At the MACE-MPA-0 (machine-learned potential) level, the (100) facet of Ba2Sr3Ca4 in C2/m (8.3 Å film) shows a surface energy of 0.37 J/m2.